Bi1 P14 Zn1 (space group Pnma, orthorhombic); HSE; calculated band gap 0.00 eV
Am1 La2 O5 (space group C2/c, monoclinic); r²SCAN; net moment 0.62 μB per atom